First-principles data

Compound  Symmetry  Case  Method  Remark  Result
boron monophosphide  #187  -  rev-vdW-DF2  doubtful: the k-points may have missed a band edge, or a crossing of bands  hole effective mass mh* harmonically averaged over directions 0.368 m₀
Lu2YSc3O9  P3m1  +3% biaxial strain in the (0001) plane, other dimensions held  MS2  -  electron effective mass m* 1.41 m₀
CaZn3S4  #156  -  LDA  -  hole effective mass mh* harmonically averaged over directions 0.613 m₀
MnP-type nickel monosilicide  -  (001) plane strained biaxially by +3%  PBE  doubtful  energy relative to the unstrained structure 19.62 meV/atom
pyrite-type palladium diarsenide  -  -  PBEsol  -  mean density of states in a window of roughly ±0.4 eV centred on EF 0.265 states/eV per atom
NaBaCeAsO6  #216  -4.5% biaxial strain parallel to (001), zero out-of-plane strain  PBEsol  -  calculated Eg (direct) 2.258 eV
Pb3ZrTi2O9  #99  (100) plane strained biaxially by +2.4%  SevenNet-0 (machine-learned potential)  -  average volume per atom 15 Å³/atom
RbCaI3  Pnma  -  PET-OMAD-S+D3(BJ) (machine-learned potential)  -  average volume per atom 37 Å³/atom
RuCu2Al  #216  -  RPBE  -  heat of formation -0.2 eV/atom
LaGaAs  #119  (100) plane strained biaxially by -2%  PET-OMat-S (machine-learned potential)  -  average volume per atom 24 Å³/atom
Mg2ZnO3  P-3m1  +2.4% biaxial strain in the (0001) plane, other dimensions held  MACE-MPA-0 (machine-learned potential)  -  energy relative to the unstrained structure 13.01 meV/atom; mean in-plane normal stress in the tension-positive convention 8.394 GPa
In2SeS  #187  (0001) plane strained biaxially by +1.5%  PBE+D3(BJ)  -  average volume per atom 28 Å³/atom
titanium(III) nitride  -  -  PBE+D3(BJ)-ATM  -  density of states at the Fermi energy 0.414 states/eV per atom; average Fermi velocity 7.239 10⁵ m/s
montroydite (mercury monoxide)  #62  +1.5% [001]/[100] shear strain  r2SCAN+D3(BJ)  doubtful  electron effective mass m* 1.06 m₀
PbSc2TiO6  #155  -  LDA  -  calculated Eg (direct) 1.785 eV
Mn3Co2NiGe6  #65  -  LDA  doubtful: it includes the strain energy of another functional's geometry  heat of formation -0.2 eV/atom
GeSi5  #10  at 3 GPa  SevenNet-0 (machine-learned potential)  -  average volume per atom 20 Å³/atom
Ba2NbSnO6  #123  -  r²SCAN  doubtful: it includes the strain energy of another functional's geometry  heat of formation -2.7 eV/atom
Cs2LiSbI6  #225  +1.5% biaxial strain parallel to (001), zero out-of-plane strain  PBEsol  doubtful  hole effective mass mh* harmonically averaged over directions 0.874 m₀
InAlP2  #8  -  GFN1-xTB (tight binding)  -  average volume per atom 24 Å³/atom
Fe2AsCl  #187  -  r2SCAN+rVV10  -  calculated band-gap energy 0.0 eV
In3PAs2  #21  -  LDA  -  ΔE relative to the C2221 configuration 1.218 meV/atom
Ga5AlN6  #157  [11-20] axis strained uniaxially by +2%  HSE06@PBE  -  calculated Eg (direct) 3.193 eV
GeBiSbTe4  -  free-standing 2D crystal  LDA  -  calculated band-gap energy 0.4 eV